First-principles data

When CaCrO2Br (#12) is calculated with r2SCAN+U, the m*_DOS (electrons) is 9.6 m₀, the effective density of states in the conduction band at room temperature is 7.5e+20 cm^-3, the CB1–CB2 separation within the CBM spin channel is 0.33 eV, the effective mass of holes is 3.4 m₀, the hole DOS mass mdh is 11 m₀ and the valence-band effective DOS at room temperature is 9.7e+20 cm^-3.
We ran r2SCAN meta-GGA on cubic zinc hexafluorozirconate and found that its m*_DOS (electrons) is 35 m₀, its effective density of states in the conduction band at room temperature is 5.1e+21 cm^-3, its E_CB2 − E_CB1 is 0.00 eV, its effective mass of holes is 1.6 m₀, its hole DOS mass mdh is 14 m₀ and its valence-band effective DOS at room temperature is 1.3e+21 cm^-3.
We ran r2SCAN meta-GGA on lithium dihydrogen phosphate (#33) and found that its m*_DOS (electrons) is 0.56 m₀, its effective density of states in the conduction band at room temperature is 1e+19 cm^-3, its E_CB2 − E_CB1 is 2.23 eV, its effective mass of holes is 5.1 m₀, its hole DOS mass mdh is 11 m₀ and its valence-band effective DOS at room temperature is 9.4e+20 cm^-3.
We ran r2SCAN+rVV10 on Zn2AsAt (#122) and found that its m*_DOS (electrons) is 0.088 m₀, its effective density of states in the conduction band at room temperature is 6.5e+17 cm^-3, its E_CB2 − E_CB1 is 1.00 eV, its effective mass of holes is 0.52 m₀, its hole DOS mass mdh is 1.3 m₀ and its valence-band effective DOS at room temperature is 3.7e+19 cm^-3.